Calculated properties

Compound & Symmetry & Functional & Remark & Formation energy from the elements [eV per atom] \\
\hline
Ti3S5O & No. 157 & HSE06+D3(BJ) & - & -1.8 \\
SrBi2O6 & P-31m & DFT-PBEsol & - & -1.4 \\
CaIn2Te4 & I4/m & DFT-r2SCAN & - & -0.8 \\
NaAsTe2 & No. 160 & PBEsol+D3(BJ) & - & -0.3 \\
Zn3InGaSe6 & No. 160 & DFT-HSE06 & doubtful: it includes the strain energy of another functional's geometry & -0.7 \\
Ti2GeN & No. 194 & DFT-PBEsol & - & -1.4 \\
Nb3Pd & No. 223 & WC & doubtful: it includes the strain energy of another functional's geometry & -0.2 \\
Ba10MgCd & I4/mmm & DFT-r2SCAN & - & 0.0 \\
SbGaPAs & No. 160 & PET-MAD-S 1.6 (machine-learned potential) & - & 0.0 \\
CsRbPb2STe2 & No. 8 & DFT-PBEsol & - & -0.7 \\
NiCoAl & No. 63 & DFT-PBEsol & - & -0.4 \\
Sr2TaNbO7 & No. 8 & MACE-MPA-0 (machine-learned potential) & - & -3.1 \\
BeHgS2 & Cm & MACE-MPA-0 (machine-learned potential) & - & -0.5 \\
Ca2Zn4Si3Ge & No. 38 & DFT-PBEsol & doubtful: it relaxed to a cell whose proportions differ from the given one's by over 8% & -0.3 \\
PtPN & No. 198 & rSCAN & doubtful: it includes the strain energy of another functional's geometry & -0.4 \\
Zr4Rh4Bi3Sb & No. 215 & DFT (LDA) & - & -0.8 \\